Simulation summary

formula & case & functional & remark & result \\
\hline
bare C54-TiSi2(001) & C atom (bonded to 2 H and C, and to Si and Ti of the surface; one of 2 alike) of intact adsorbed C2H4, coverage 0.64 per nm² & r2SCAN+rVV10 & the thin slab distorts; the surface is metastable, as it has a lower form & shortest C–H bond length 1.10 angstrom; largest bonded C–H distance 1.12 angstrom; d(C–C) 1.52 angstrom; C–Si(surf) bond length 1.96 angstrom; C–Ti(surf) bond length 2.75 angstrom; perpendicular height above the outermost heavy atom of the adsorbate-free substrate 1.8 angstrom \\
bare Si(100), with buckled dimers (p(2×2)) & C atom (in C2H5O; bonded to 2 H, O and C) of reacted Si(OEt)4 (split into C6H15O3Si (on Si) and C2H5O (on Si)), coverage 0.85 per nm² & r2SCAN+rVV10 & other products may be lower & shortest C–H bond length 1.09 angstrom; largest bonded C–H distance 1.10 angstrom; C–O bond length 1.42 angstrom; d(C–C) 1.51 angstrom; perpendicular height above the outermost heavy atom of the adsorbate-free substrate 2.0 angstrom \\
clean NiSi(010) (Pnma setting, b the shortest axis) & C atom (in CH3Zn; bonded to 3 H and Zn, and to Ni of the surface) of reacted ZnMe2 (split into CH3Zn (on Ni and Si) and CH3 (on Si)), surface coverage 0.89 nm⁻² & r2SCAN+rVV10 & the thin slab distorts; the surface is metastable, as it has a lower form; other products may be lower & shortest C–H bond length 1.09 angstrom; largest bonded C–H distance 1.10 angstrom; C–Zn bond length 2.05 angstrom; C–Ni(surf) bond length 2.27 angstrom; perpendicular height above the outermost heavy atom of the adsorbate-free substrate 2.3 angstrom \\
α-cristobalite SiO2(101) with 4.9 single silanols per nm² & C atom (in C6H18HfN3; bonded to 3 H and N; one of 6 alike) of the adsorbed product of the step O-H* + HfCp(NMe2)3 → O-Hf(NMe2)3* + CpH, coverage 0.61 per nm² & r2SCAN+rVV10 & the product may have lower forms & shortest C–H bond length 1.09 angstrom; largest bonded C–H distance 1.10 angstrom; C–N bond length 1.47 angstrom; perpendicular height above the outermost heavy atom of the adsorbate-free substrate 2.9 angstrom \\
clean α-Al$_{2}$O$_{3}$(0001) & C atom (bonded to 3 H and N; C-N 1.47 Å; one of 5 alike) of intact adsorbed ZrCp(NMe2)3, surface coverage 0.73 nm⁻² & r2SCAN+rVV10 & partly dissociated, with a bond stretched by over 18%; at best metastable, as a reacted form is lower & shortest C–H bond length 1.09 angstrom; largest bonded C–H distance 1.10 angstrom; perpendicular height above the outermost heavy atom of the adsorbate-free substrate 2.9 angstrom \\
bare amorphous InGaZnO4 & C atom (bonded to 3 H and Zn, and to Zn of the surface) of intact adsorbed ZnMe2, coverage 0.86 per nm² & r2SCAN+rVV10 & one small patch, and a learned potential made the glass; at best metastable, as a reacted form is lower & shortest C–H bond length 1.09 angstrom; largest bonded C–H distance 1.10 angstrom; C–Zn bond length 2.10 angstrom; C–Zn(surf) bond length 2.13 angstrom; perpendicular height above the outermost heavy atom of the adsorbate-free substrate 0.5 angstrom \\
β-Si$_{3}$N$_{4}$ (0001) surface without adsorbates & C atom (in C3H8Si; bonded to 2 H and Si, and to Si of the surface) of reacted SiMe3Cl (split into C3H8Si (on N and Si), H (on N) and Cl (on Si)), surface coverage 0.67 nm⁻² & r2SCAN+rVV10 & the surface is metastable, as it has a lower form; other products may be lower & shortest C–H bond length 1.09 angstrom; largest bonded C–H distance 1.10 angstrom; C–Si bond length 1.86 angstrom; C–Si(surf) bond length 1.86 angstrom; perpendicular height above the outermost heavy atom of the adsorbate-free substrate 1.4 angstrom \\
clean monoclinic ZrO$_{2}$(-111) surface & C atom (bonded to 3 H and O) of intact adsorbed MeOH, surface coverage 0.75 nm⁻² & r2SCAN+rVV10 & - & shortest C–H bond length 1.09 angstrom; largest bonded C–H distance 1.10 angstrom; C–O bond length 1.43 angstrom; perpendicular height above the outermost heavy atom of the adsorbate-free substrate 1.8 angstrom \\
Ru(0001)-p(2×2)-O (θ = 1/4, hcp sites) & C atom (bonded to 3 H and Si; C-Si 1.89 Å; one of 2 alike) of intact adsorbed SiMe3(NHSiMe3), surface coverage 0.99 nm⁻² & r2SCAN+rVV10 & - & shortest C–H bond length 1.09 angstrom; largest bonded C–H distance 1.12 angstrom; perpendicular height above the outermost heavy atom of the adsorbate-free substrate 1.5 angstrom \\
bare W(110) slab & C atom (in C8H23N4Ti; bonded to 3 H and N; one of 6 alike) of reacted Ti(NMe2)4 (split into C8H23N4Ti (on W) and H (on W)), surface coverage 0.88 nm⁻² & r2SCAN+rVV10 & other products may be lower & shortest C–H bond length 1.09 angstrom; largest bonded C–H distance 1.10 angstrom; C–N bond length 1.45 angstrom; perpendicular height above the outermost heavy atom of the adsorbate-free substrate 5.2 angstrom \\
bare Mo(110) slab & C atom (bonded to 3 H and C) of intact adsorbed BuNH2, surface coverage 0.89 nm⁻² & r2SCAN+rVV10 & - & shortest C–H bond length 1.09 angstrom; largest bonded C–H distance 1.10 angstrom; d(C–C) 1.52 angstrom; perpendicular height above the outermost heavy atom of the adsorbate-free substrate 3.9 angstrom \\
hydroxylated m-HfO$_{2}$(-111) with terminal and bridging OH coverages of 2.3 and 2.3 nm⁻² & C atom (bonded to 3 H and C; one of 3 alike) of intact adsorbed GaEt3, surface coverage 0.76 nm⁻² & r2SCAN+rVV10 & - & shortest C–H bond length 1.09 angstrom; largest bonded C–H distance 1.10 angstrom; d(C–C) 1.53 angstrom; perpendicular height above the outermost heavy atom of the adsorbate-free substrate 1.9 angstrom \\
bare Co(0001) slab & C atom (in CH3; bonded to 3 H, and to 3 Co of the surface; one of 2 alike) of reacted Pt(MeCp)Me3 (split into C7H10Pt (on Co) and 2 × CH3 (on Co)), surface coverage 1.19 nm⁻² & r2SCAN+rVV10 & other products may be lower & shortest C–H bond length 1.10 angstrom; largest bonded C–H distance 1.11 angstrom; distance from C to the nearest surface Co atom 2.09 angstrom; maximum C–Co bond distance to the substrate 2.30 angstrom; perpendicular height above the outermost heavy atom of the adsorbate-free substrate 1.7 angstrom \\
bare Cu(111) & C atom (bonded to 3 H and C) of intact adsorbed EtOH, coverage 1.14 per nm² & r2SCAN+rVV10 & - & shortest C–H bond length 1.09 angstrom; largest bonded C–H distance 1.10 angstrom; d(C–C) 1.51 angstrom; perpendicular height above the outermost heavy atom of the adsorbate-free substrate 3.4 angstrom \\
clean (110) surface of RuAl & C atom (bonded to 3 H and C; one of 2 alike) of intact adsorbed ZnEt2, surface coverage 1.00 nm⁻² & r2SCAN+rVV10 & at best metastable, as a reacted form is lower & shortest C–H bond length 1.09 angstrom; largest bonded C–H distance 1.10 angstrom; d(C–C) 1.53 angstrom; perpendicular height above the outermost heavy atom of the adsorbate-free substrate 3.3 angstrom \\
(0001)-oriented wurtzite-phase ZnO, surface-hydroxylated to 5.6 bridging OH groups/nm² & C atom (in C2H5S; bonded to 3 H and C) of reacted EtSH (split into C2H5S (on Zn) and H (on O)), surface coverage 0.92 nm⁻² & r2SCAN+rVV10 & the slab has an unscreened polarization field; other products may be lower & shortest C–H bond length 1.09 angstrom; largest bonded C–H distance 1.10 angstrom; d(C–C) 1.52 angstrom; perpendicular height above the outermost heavy atom of the adsorbate-free substrate 1.8 angstrom \\
bare Ir(111) slab & C atom (bonded to 3 H and C) of intact adsorbed EtSH, surface coverage 0.98 nm⁻² & r2SCAN+rVV10 & - & shortest C–H bond length 1.09 angstrom; largest bonded C–H distance 1.10 angstrom; d(C–C) 1.51 angstrom; perpendicular height above the outermost heavy atom of the adsorbate-free substrate 3.4 angstrom \\
gaseous tetramethoxozirconium (Zr(OMe)4) & C atom (bonded to 3 H and O; one of 4 alike), isolated molecule & r2SCAN+rVV10 & - & shortest C–H bond length 1.09 angstrom; largest bonded C–H distance 1.10 angstrom; C–O bond length 1.39 angstrom \\
gaseous diisopropylzinc (Zn(iPr)2) & C atom (bonded to 3 H and C; one of 4 alike), single molecule in vacuum & r2SCAN+rVV10 & - & shortest C–H bond length 1.09 angstrom; largest bonded C–H distance 1.10 angstrom; d(C–C) 1.53 angstrom \\
bare Rh(111) slab & C atom (in C6H18N3Si; bonded to 3 H and N; C-N 1.45 Å) of reacted SiH(NMe2)3 (split into C6H18N3Si (on Rh) and H (on Rh)), surface coverage 1.01 nm⁻² & r2SCAN+rVV10 & other products may be lower & shortest C–H bond length 1.09 angstrom; largest bonded C–H distance 1.10 angstrom; perpendicular height above the outermost heavy atom of the adsorbate-free substrate 3.6 angstrom \\
clean (100) surface of TiN & C atom (bonded to 3 H and Si; one of 3 alike) of intact adsorbed SiHMe3, surface coverage 0.86 nm⁻² & r2SCAN+rVV10 & - & shortest C–H bond length 1.09 angstrom; largest bonded C–H distance 1.10 angstrom; C–Si bond length 1.87 angstrom; perpendicular height above the outermost heavy atom of the adsorbate-free substrate 3.0 angstrom \\